Calculated properties

[r²SCAN] Pt2Ge5 [C2/c], hydrogen at an interstitial site: binding energy of a single interstitial H atom = -0.66 eV, partial atomic volume of a single added H atom = 7.9 Å³, net spin moment change of the simulation cell after inserting one hydrogen atom = 0.00 μB
[r2SCAN+rVV10] CdIn4Bi4S(11-23) [R3m]: E_surf = 0.4 J m-2
[r²SCAN] Ni2Sn [P63/mmc]: bulk modulus B_0 = 166 GPa
[HSE06] ZnIn2GeN4 [Pmn21]: calculated band gap E_g = 1.7 eV
[r²SCAN] tantalum diphosphide [C2/m], helium at an interstitial site: net spin moment change of the simulation cell after inserting one helium atom = 0.00 μB
[r²SCAN] NiPdTe [Pnma]: mass density = 9.75 g/cc, crystal binding energy relative to isolated atoms = 3.91 eV per atom, electronic density of states at the Fermi level N(E_F) = 0.48 per eV per atom
[r2SCAN+rVV10] BiSbSe3(100) [Pnma]: valence band maximum below the vacuum level = 5.5 eV
[r²SCAN] ZrTi4N6 [Cmcm], phosphorus at an interstitial site: binding energy of a single interstitial P atom = -2.05 eV, partial atomic volume of a single added P atom = 9.8 Å³, net spin moment change of the simulation cell after inserting one phosphorus atom = 0.00 μB
[HSE06] BiSc3S6 [P21/m]: calculated band gap E_g = 2.4 eV
[r²SCAN] Pt2MnSi [Pnma], neutral Mn vacancy, Mn-rich: ΔE_f = 1.9 eV
[r²SCAN] Sc2Te(301) [Pnma]: electron work function = 3.6 eV
[r2SCAN+U, scaled to measurement] Mg2Ge3O8 [P4332]: r²SCAN+U emission energy E_em of Mn²⁺ = 2.40 eV
[r2SCAN+rVV10] AgCdAlTe3 [Cm], (51-2) surface: E_surf = 0.4 J m-2
[r²SCAN] DyPt3Si2 [C2/m] (remark: 4f moments left out): net spin moment = 0.0 μ_B/atom
[r²SCAN] Gd24YGa7O48 [Cm]: mass density = 7.61 g/cc, energy relative to the most stable decomposition products = 19 meV/atom, crystal binding energy relative to isolated atoms = 6.59 eV per atom
[r²SCAN] Co16Ru47Hg [Cm]: max. atomic moment = 1.44 μB, μ_0M_s = 0.00 T, absolute DOS spin polarization at E_F = 1 %
[HSE06] Nd2TeS2 [P-3m1] (remark: 4f levels left out): calculated lowest direct bandgap = 2.76 eV, calculated band gap including spin-orbit coupling = 2.27 eV
[r²SCAN] C5A3 (C5A3): self-trapped hole level depth = 2.80 eV, energy gain upon hole self-trapping = 1.27 eV, depth of the small hole polaron state localised on oxygen = 2.80 eV
[r2SCAN, against HSE06's band edges] magnesium heptaboride [Imma], carbon at an interstitial site: defect donor level below the conduction band edge = 1.15 eV, acceptor ionization energy = 1.05 eV, depth of the defect's deepest level from the nearer band edge = 1.05 eV
[r²SCAN] Ba2P2Se6 [P21/c]: elastic shear modulus = 12 GPa, Young's modulus of elasticity = 31 GPa
[r²SCAN] Li2CuCoO4 [P2/m]: bulk modulus B_0 = 148 GPa
[r2SCAN+DMFT on the frontier bands at 600 K, paramagnetic] cubic perovskite BaMoO3 [Pm-3m], bands: r2scan, kelvin: 600: PM-phase bandgap E_g with the frontier bands treated in DMFT = 0.0 eV
[r²SCAN] Ba4Te3 [I-43d]: max. atomic moment = 0.16 μB, μ_0M_s = 0.08 T, absolute DOS spin polarization at E_F = 83 %, E(lowest non-FM order) − E(FM) = 16 meV per magnetic atom
[HSE06] zircon-type YAsO4 [I41/amd], neutral O vacancy, O-rich: ΔE_f = 2.9 eV